{"formula": "substitutional Cl on one Si site 1.5 Å below the Si-terminated IrSi(011) surface", "case": "cell edges b₀ < a₀ < c₀", "xc": "rev-vdW-DF2", "remark": "metastable, as the impurity lies over 1 eV lower away from the site", "height of Cl above the clean surface's top atoms [Å]": -1.27, "displacement of Cl from the lattice site [Å]": 0.34, "distance from Cl to the nearest Ir [Å]": 2.40, "distance from Cl to the nearest Si [Å]": 2.76, "Bader charge of Cl [e]": -0.38, "largest displacement of a host atom [Å]": 0.34}
{"formula": "amorphous InGaZnO4", "case": "O atom (bonded to 3 In and 1 Zn; 2.89 Å from the defect) at interstitial H (charge +1; as a hydroxyl; nearest metals Zn at 2.3 Å, In at 2.5 Å, In at 2.6 Å, Ga at 2.8 Å and Zn at 3.0 Å)", "xc": "HSE06 on r2SCAN geometries", "remark": "such values missed their lab check; a learned potential made the glass", "quadrupole coupling C_Q of ¹⁷O [MHz]": -1.81}
{"formula": "surface obtained by adsorbing 15.1 HCl per nm² on bare a-HfO2", "case": "A = 1.20 nm² per surface cell", "xc": "r2SCAN+rVV10", "remark": "a rebuilt layer, which a real surface needn't reach; from a provisional projection; one patch of a glass that a learned potential made", "mean Cl-Hf ICOHP (added Cl bonded to 1 Hf) [eV]": -4.93, "mean Cl-Hf bond order ICOBI (added Cl bonded to 1 Hf)": 0.83}
{"formula": "amorphous In-Zn mixed oxide with a molar In-to-Zn ratio of 1:3", "case": "O atom (neighbours Zn at 1.89 Å (which has 4 O), Zn at 1.90 Å (4 O), Zn at 1.93 Å (4 O)), non-defective cell, melt-quench realization 3", "xc": "r2SCAN ΔSCF", "remark": "not checked against measurements; a learned potential made the glass", "core-level O 1s binding-energy shift (relative to its element's mean in the defect-free film) [eV]": -0.39}